1. Na₂Ca₃B₅O₈(SO₄)₂(OH)₂Cl [C2/c], missing chlorine atom, in the growth limit that most favours this defect: r²SCAN with HSE06 band edges defect formation energy ΔHD,q (q = +1, EF = EV) -2.59 eV, defect formation energy ΔHD,q (q = 0, EF = EV) 3.12 eV, defect formation energy ΔHD,q (q = -1, EF = EV) 7.42 eV